Zn_Hf defect near the interface between amorphous HfO2 and the amorphous InGa3Zn2O8 beneath it, 6-coordinated site (all O) in amorphous HfO2, 0.9 Å away from interface 2 by r2SCAN (remark: one site in one model; the glass itself may hold the carrier; involves a charge at which the stack's own anions bond to each other; the same calculation in HSE06 missed its lab check) → (0/-2) charge transition level above the VBM of amorphous InGa3Zn2O8 0.71 eV
an O vacancy with added N near the interface of amorphous Al2O3 on amorphous InGa3Zn2O8, 0.4 Å into the amorphous Al2O3 from interface 2 by HISS (remark: one site in one model; the defect moves or rebonds away from this site; includes a wider rearrangement of the stack; an unsure charge correction; the same calculation in HSE06 missed its lab check) → (+5/+4) charge transition level above the VBM of amorphous InGa3Zn2O8 2.01 eV